{"compound": "3C-SiC", "space_group": "F-43m, no. 216", "system": "Gd replacing C, using elemental reference phases for the atomic chemical potentials", "method": "DFT-HSE06", "remark": "the guest's 4f shell is frozen; not checked against measurements", "ΔHf (EF = E_VBM + Eg/2) [eV]": 9.36, "energetically most favorable charge state, Fermi level halfway between VBM and CBM [e]": 3, "E_f(q = +4, EF = E_VBM) [eV]": 5.79, "E_f(q = +3, EF = E_VBM) [eV]": 6.02, "E_f(q = +2, EF = E_VBM) [eV]": 7.13}